DFT results

Calculations on an O atom (bonded to 3 Ga at 1.83 to 2.02 Å) in amorphous In-Ga mixed oxide with a molar In-to-Ga ratio of 1:5 (defect-free, quenched sample 8) with HSE06 on r2SCAN geometries (remark: such values missed their lab check; a learned potential made the glass) yield a quadrupole coupling C_Q of ¹⁷O of 5.52 MHz.

With HSE06 + transition-state theory with r2SCAN prefactors, we obtain for an O vacancy holding two H in amorphous InGaZnO4 of low density (5.53 g/cm³) (mean over sites) (remark: a learned potential made the glass; not checked against measurements) a log10 of the lowest-barrier hop's rate per second (charge 0, from two H on metals to H2, at 100 °C) of -4.8, a log10 of the lowest-barrier hop's rate per second (charge 0, from two H on metals to H2, at 250 °C) of 0.4 and a log10 of the lowest-barrier hop's rate per second (charge 0, from two H on metals to H2, at 400 °C) of 3.3.

With HSE06 hybrid DFT, we obtain for S on Si's site next to Te on Si's site in diamond cubic Si [Fd-3m] (charge +1, spin 1/2, about Cs symmetry, nucleus: Si with 1 S at 2.31 Å and 3 Si at 2.33 to 2.35 Å, with the most spin, mean of 2 alike) (remark: probably depends on the cell's size; sensitive to the k-mesh; the isotropic part lacks core polarization) a principal ²⁹Si hyperfine value (smallest in size) of -19.1 MHz, a principal ²⁹Si hyperfine value (middle in size) of -19.3 MHz and a principal ²⁹Si hyperfine value (largest in size) of -45.7 MHz.

Calculations on B on Ga's site next to Li on Ga's site in wurtzite GaN [P63mc] (charge -1, spin 1/2, about C1 symmetry, nucleus: Ga with 4 N at 1.94 to 2.00 Å, 3.27 Å from the atom with the most spin) with HSE06 hybrid DFT (remark: the isotropic part lacks core polarization) yield an isotropic ⁶⁹Ga hyperfine coupling a of -9.82 MHz and an axial ⁶⁹Ga hyperfine coupling b (A∥ = a + 2b) of 0.62 MHz.

With PBEsol on HSE06 geometries, we obtain for Rh on Zr's site in monoclinic ZrO2 [P21/c] (charge +1, spin 1, about C1 symmetry, nucleus: Zr with 7 O at 2.03 to 2.32 Å, 3.45 Å from the atom with the most spin) a net spin on the atom (in its Voronoi cell) of 0.002 electrons.

With HSE06 on r2SCAN geometries, we obtain for an O atom (bonded to 2 In and 1 Ga; 3.49 Å from the defect) at an O vacancy (charge 0; the missing O was bonded to 4 In; nearest metals In at 1.8 Å, In at 2.1 Å, In at 2.3 Å, In at 2.7 Å and Ga at 3.7 Å) in amorphous In-Ga mixed oxide with a molar In-to-Ga ratio of 2:1 (remark: such values missed their lab check; a learned potential made the glass) a quadrupole coupling C_Q of ¹⁷O of 3.61 MHz.

With transition-state theory on r2SCAN+rVV10, we obtain for a single Au adatom on bare rutile TiO2(110) (remark: this method missed its lab check on barriers; depends on the slab's thickness) a rate per path of hopping in the easiest direction (25 °C) of 3.7e+08 s⁻¹, a rate per path of hopping in the easiest direction (100 °C) of 2.1e+09 s⁻¹, a rate per path of hopping in the easiest direction (250 °C) of 1.5e+10 s⁻¹ and a rate per path of hopping in the easiest direction (400 °C) of 4.4e+10 s⁻¹.

Calculations on a Ga atom (bonded to 4 O at 1.82 to 1.90 Å) (the lower in coupling of 2 such) in amorphous Ga₂O₃ (defect-free, quenched sample 8) with HSE06 on r2SCAN geometries (remark: such values missed their lab check; a learned potential made the glass; the sign means little, as η is near 1) yield a quadrupole coupling C_Q of ⁷¹Ga of -17.1 MHz.

Calculations on the aqueous cleavage of the In-O bond of In(OH)2(H2O)-OSn(OH)3 (a cluster model of an oxide of In, Ga, Zn or Sn, such as IGZO or ITO) by F⁻ (3 further explicit waters, etchant at 1 mol/L, a path on which the metal first binds the new group) with ωB97M-V/C-PCM//B3LYP-D4 (remark: this method missed its lab check; the change with temperature is unreliable; the metal has fewer neighbors than in many solids, so may react far more easily than its film; the metal may hold too few waters; ωB97M-V's barriers on metals are below measured ones; forms with a further bridge, which can be much lower, were left out) yield a log10 of the Eyring rate per bond in s⁻¹ (80 °C, 1 mol/L of etchant) of 6.9.

Calculations on the band of the Si-O stretch of O bonded to Si and Zn (one mode per cell) at the reacting site after the step Zn-O-H* + Hf(NMe2)4 → Zn-O-Hf(NMe2)3* + HNMe2 (earlier: ZnMe2 binds at O-H and loses Me as CH4, then H2O replaces the grafted group's Me with OH, releasing CH4) on hydroxylated (101) face of α-cristobalite SiO₂ with 4.9 OH nm⁻² present as single silanols (1.6 nm² cell) with DFT (PBEsol) (remark: such values missed their lab check in r2SCAN+rVV10; the product may have lower forms) yield a harmonic wavenumber of 1070 cm-1.

Calculations on the band of the Hf-N stretch of NH bonded to C and Hf (mixed with the skeletal bend at CH bonded to two C; bend of NH bonded to C and Hf; the higher in wavenumber of 2 such; one mode per cell) at the reacting site after the step OH* + aniline → NHPh* + H2O on hydroxylated m-HfO₂(1̄11) with 2.3 terminal and 2.3 bridging OH groups per nm² (1.3 nm² cell) with r2SCAN+rVV10 (remark: not checked against measurements; the product may have lower forms) yield an infrared intensity (per cell, field normal to the surface) of 0.0 km/mol.

With HSE06 on r2SCAN+rVV10 geometries, we obtain for an unsupported 8-cation-layer slab model of the (110) surface of cubic fluorite CeO₂ (Fm-3m) (at +2% biaxial strain, bare) (remark: not checked against measurements; the k-mesh can miss a band edge) an electron affinity (from the bulk band edge, mean of both faces) of 2.73 eV.

With LAK on r2SCAN geometries, we obtain for Pmc21 MgZnO₂ doped with 2.6×10^21 cm^-3 Ce on Mg sites (12.5% substitution) (ordered alloy, periodic array of neutral dopants, at the undoped r2SCAN lattice, no spin-orbit coupling) (remark: the same calculation in HSE06 missed its lab check) an optical effective mass along a (undoped host with as many electrons in rigid bands) of 0.587 m_e, an optical effective mass along b (undoped host with as many electrons in rigid bands) of 0.606 m_e and an optical effective mass along c (undoped host with as many electrons in rigid bands) of 0.596 m_e.

Calculations on the gas-phase ion-pair formation e⁻ + Fe(CO)4(NMe3) → Fe(CO)3(NMe3)⁻ + CO⁺ + e⁻ with PBE0-D3(BJ)//ωB97X-D3(BJ) (remark: not checked against measurements; the double hybrid and the other functionals disagree) yield a thermochemical threshold energy at 0 K of 14.34 eV.

Calculations on the In_Ge–Liᵢ center in germanium (at the measured lattice, charge 0, atom: Li with 9 Ge at 2.57 to 2.87 Å and 1 In at 2.59 Å, part of the defect) with r2SCAN meta-GGA yield a Bader charge of Li (ground state) of 0.84 e.

With r2SCAN-D4//ωB97X-D3(BJ), we obtain for gas-phase ligand exchange between AlF₃ and SiCl(CH₃)₃ to form AlClF₂ and SiF(CH₃)₃ (remark: not checked against measurements; the saddle lies below the separated products) an activation enthalpy at 298 K (from separated reactants, singlet path) of -29.5 kJ/mol.

With PBE0-D3(BJ)/SMD//B3LYP-D4, we obtain for Si–Si bond scission by OH⁻ in water for the silicon model cluster SiF₃–SiH₂SiH₃ (3 further explicit waters, etchant at 1 mol/L, associative path) (remark: this method missed its lab check; no saddle was found, so a constrained structure stands in for it) a Gibbs energy of the first transition state relative to the separated reactants (Si-O forms, 25 °C) of 47.4 kJ/mol.

With TASK, we obtain for interstitial O near the interface of amorphous HfO2 on amorphous In3GaZn2O8 (4.3 Å into the amorphous In3GaZn2O8 from interface 2, bonded to 1 In + 2 O at charge +2, bonded to 3 In + 1 Zn at charge -2) (remark: one site in one model; includes a wider rearrangement of the stack; not converged with the cell's size; its depth differs with its charge; the same calculation in HSE06 missed its lab check) an effective correlation energy U (charge 0) of 1.32 eV.

Calculations on a-Ru₆₀Ta₁₅N₂₅ (melt-quenched) with DFT (PBEsol) (remark: its elements have begun to separate, so it may depend on the cell's size; a learned potential made the glass) yield a typical distance from Ta to the nearest Ta of 3.15 Å, a typical distance from Ta to the nearest N of 2.04 Å, a typical distance from Ta to the nearest Ru of 2.65 Å, a typical distance from N to the nearest N of 2.67 Å, a typical distance from N to the nearest Ru of 2.00 Å and a typical distance from Ru to the nearest Ru of 2.52 Å.

With r2SCAN+rVV10, we obtain for aluminum-doped Hf₀.₇₅Zr₀.₂₅O₂, antipolar orthorhombic phase (Pbca), 12.5% of cation sites doped, 3.12% of oxygen sites vacant as compensation (stress-free, one quasi-random Hf21Zr7Al4O62 cell) (remark: not checked against measurements) an energy relative to the polar Pca21 phase of 1.9 meV per formula unit.

With HSE06 hybrid DFT, we obtain for a silicon vacancy near the interface between SiO₂ and Si₀.₇₅Ge₀.₂₅(110) strained to the Si lattice (2.9 Å into the Si0.75Ge0.25 from interface 1, at a site bonded to 2 Ge + 2 Si, Fermi level at the VBM of Si0.75Ge0.25, against Si) (remark: one site in one model; the carrier is trapped on other atoms nearby; not checked against measurements) a formation energy (charge -1) of 3.64 eV.

Calculations on Sn(NMe2)4 adsorbed on bare Cu2O(111) (coverage 0.81 per nm², intact) with r2SCAN+rVV10 (remark: not checked against measurements) yield an adsorption energy (negative if bound) of -3.68 eV.

With optB88-vdW on rev-vdW-DF2 geometries, we obtain for an ordered monolayer of the phosphonic acid C2H7O3P (R-PO(OH)2 → RPO3H* + ½ H2, R = ethyl) on bare Al(111) (3.63 molecules per nm², 1 per cell) (remark: not checked against measurements; noisy by about 0.05 eV) a work function of the uncoated surface of 4.23 eV.

Calculations on the decomposition of HCOOH* to COOH* + H* over Ir(111) in the presence of coadsorbed cyclopentadienyl (Cp) at 1.9 nm⁻² (1.61 nm² cell) with r2SCAN+rVV10//rev-vdW-DF2 (remark: the same calculation in rev-vdW-DF2 missed its lab check on clean surfaces' barriers; the layer has a lower arrangement that the search missed) yield an activation barrier from the adsorbed reactant of 0.50 eV and a reverse activation barrier from the separately adsorbed products of 1.53 eV.

With TASK on r2SCAN geometries, we obtain for cubic BN (F-43m) with Si on 1.56% of the N sites (1.3×10²¹ cm⁻³) (periodic array of neutral dopants, at the undoped r2SCAN lattice, site symmetry 3m, no spin-orbit coupling) (remark: not checked against measurements; another form is close in energy, and other methods may prefer it) a computed mean energy of the second-lowest minority-spin impurity band in the gap (above the valence band edge) of 2.81 eV, a computed bottom of the second-lowest minority-spin impurity band in the gap (above the valence band edge) of 2.55 eV, a computed top of the second-lowest minority-spin impurity band in the gap (above the valence band edge) of 3.03 eV, a filling of the second-lowest minority-spin impurity band in the gap of 0.0 %, a share on Si of the second-lowest minority-spin impurity band in the gap of 27 % and a share on Si's neighbors of the second-lowest minority-spin impurity band in the gap of 32 %.

Calculations on sodium diffusion via vacancies in tantalum(III) nitride [P6̄2m] (on Ta's site, paired with a vacancy of Ta, rich limits set by the pure elements or spontaneous vacancies, ignoring other compounds) with optB86b-vdW on r2SCAN geometries (remark: the same calculation in r2SCAN missed its lab check; may not be converged with the cell's size; diffusion in real samples may be far faster) yield an activation energy of diffusion with equilibrium vacancies (Ta-rich) of 7.30 eV and an activation energy of diffusion with equilibrium vacancies (N-rich) of 4.62 eV.

With RPBE//rev-vdW-DF2, we obtain for dissociation of adsorbed SiH₂Cl₂ into SiH₂Cl* and Cl* on Si-terminated TaSi₂(101̄2) bearing 7.9 CH₃O per nm² (1.53 nm² cell) (remark: the surface itself rearranges; the layer rearranges into a lower form than its reference; an adsorbed state may be short-lived; it may split as it lands; the layer has a lower arrangement that the search missed; the saddle has no imaginary mode on a rigid slab; counts from the reactant's rearranged layer; the top may be too high, as its layer is in a higher form than the reactant's; the search may have missed a lower arrangement of the layer; may include a further rebuilding of the surface; a lower path, on which other bonds change too, may exist; the barrier may be too low, as DFT didn't follow the whole path; the reactant is unbound in this method, so this means little) an activation barrier from the adsorbed reactant of 2.22 eV.

With r2SCAN meta-GGA, we obtain for interstitial Ag in amorphous Ta₂O₅ (charge -1, mean over cells' lowest sites) (remark: this method missed its lab check; a learned potential made the glass; charge or spin leaves the guest in some cells) a distance from Ag to its nearest atom of 2.32 Å.

Calculations on a surface Ni atom (bonded to 6 Al and 4 Ni, and to Nb of the adsorbate; 0.2 Å below the adsorbate-free surface's top heavy atom) beside intact adsorbed NbCl5 on clean NiAl(110) (coverage 1.08 per nm²) with r2SCAN ΔSCF on r2SCAN+rVV10 geometries (remark: its lab check passed, but had no case like this) yield a core-level Ni 2p3/2 binding energy (from the Fermi level, calibrated to one measured line) of 853.26 eV, a core-level Ni 2p3/2 binding-energy shift (relative to the substrate's own line) of 0.39 eV, an initial-state part of the Ni 2p3/2 shift (relative to the substrate's own line) of 0.46 eV and a final-state (screening) part of the Ni 2p3/2 shift (relative to the substrate's own line) of -0.07 eV.

With harmonic transition-state theory on r2SCAN+rVV10//rev-vdW-DF2, we obtain for the reaction AlH(CH3)2* → AlH(CH3)* + CH3* on Al-terminated RuAl(100) precovered with 2.5 (EtCp) per nm² (1.61 nm² cell) (remark: the same calculation in rev-vdW-DF2 missed its lab check on clean surfaces' barriers; the layer rearranges into a higher form than its reference, and a lower one may exist; the barrier may be too high, as the path starts above the reactants' lowest state; the search may have missed a lower arrangement of the layer; the barrier may be too low, as DFT didn't follow the whole path) a log10 of the forward rate constant in s⁻¹ (200 °C) of -8.9, a log10 of the forward rate constant in s⁻¹ (300 °C) of -5.1, a log10 of the forward rate constant in s⁻¹ (400 °C) of -2.4 and a log10 of the backward rate constant in s⁻¹ (300 °C, per site at unit coverages) of 0.5.

Calculations on rocksalt MgO with 4 Y_Mg and 2 V_Mg per 16 f.u. (lowest arrangement found, stress-free, space group C2) with DD-PBE0 on r2SCAN+rVV10 geometries (remark: not checked against measurements) yield a computed band gap of 6.61 eV.

Calculations on an O atom (bonded to 3 In and 1 Zn; 3.42 Å from the defect) at an O vacancy (charge +2; the missing O was bonded to 1 In and 2 Zn; nearest metals Zn at 2.0 Å, Zn at 2.1 Å, In at 2.3 Å, Zn at 3.2 Å and In at 3.6 Å) in amorphous In-Zn mixed oxide with a molar In-to-Zn ratio of 5:1 with LAK on r2SCAN geometries (remark: such values missed their lab check; a learned potential made the glass) yield a quadrupole coupling C_Q of ¹⁷O of 3.11 MHz.